DFT results

Li2Cd3O4 [R-3m] was studied in DFT-HSE06, where its calculated direct band gap equals 2.01 eV and its calculated SOC-corrected band gap equals 1.93 eV. Within DFT-r2SCAN, Na3BN2 [P2_1/c] is found to have an equilibrium crystal shape (ECS) elongation of 1.12, a flatness of the equilibrium crystal habit of 1.1, a largest {hkl} Wulff area fraction of 31 %, a weighted surface energy of the Wulff shape of 0.61 J/m2, a nanoparticle formation energy (size 5 nm) of -0.597 eV per atom and a Wadell sphericity of the Wulff polyhedron of 0.922. Within r2SCAN, Reuss's bound at 300 K, gadolinium scandate [Pnma] is found to have a r2SCAN-calculated K_Reuss at 300 K of 168.8 GPa. Within DFT-HSE06, NaBa7Nb4V4O24 [Cm] is found to have a largest site-resolved magnetic moment of 1.50 Bohr magnetons, a magnetic polarization J of 0.07 T and an energy by which FM order is favored over the best competing order of -20 meV per magnetic atom. Within r2SCAN+rVV10, against HSE06's band edges, interstitial P in Mg2HgTe3 [Cc] is found to have an energy of the defect's acceptor level (E_VBM = 0) of 1.27 eV and a trap depth of the deepest defect level, relative to the nearest band edge of 0.80 eV. Within DFT-HSE06, BaSr3Hf4O12 [P4/mmm] is found to have a calculated band-gap energy of 5.28 eV. Within DFT-r2SCAN, ThP2N4 [C2] is found to have a modulus of rigidity of 75 GPa and a tensile modulus of 185 GPa. the (010) Sc2ZrCo surface [Pnma] was studied in DFT-r2SCAN, where its E_ads(H) from r2SCAN equals -1.20 eV, its E_ads(N) from r2SCAN equals -2.80 eV and its E_ads(H) − E_ads(N) (r2SCAN) equals 1.60 eV. Within r2SCAN+rVV10, aluminum sulfide [R-3m] is found to have a V/N of 18.4 Å³ per atom. Within DFT-r2SCAN, Ta2Fe3Ge [P63/mmc] is found to have an average energy of a set of vacancies of 2.39 eV. Within r2SCAN+rVV10, AgCdGaTe3 [C222_1] is found to have a K0 of 46 GPa. Within DFT-r2SCAN, SrCo2Ge2 [I4/mmm] is found to have a net spin moment of 0.00 μB per atom.